Computed values

isolated Au adatom on Cu(111) under 1.5% biaxial tensile strain
functional: r2SCAN+rVV10
shortest adatom–Cu bond length at the saddle point of the hop with the lowest activation energy: 2.44 Å
height h at the TS of the most favorable hop, above the top atom of the clean surface: 1.96 Å
Bader charge at the transition state of the lowest-barrier hop: -0.34 e
Hirshfeld spin moment (absolute value) of the diffusing adatom at the top of the lowest hopping barrier: 0.00 Bohr magnetons